With sX-LDA, we obtain for the (010) surface of GaAlBAs3 [Cm] (7.5 Å film) a CBM depth below vacuum of 4.52 eV. With HISS, we obtain for double perovskite NbLa2LiO6(010) surface (film 11.5 angstroms in thickness) a CBM depth below vacuum of 1.52 eV.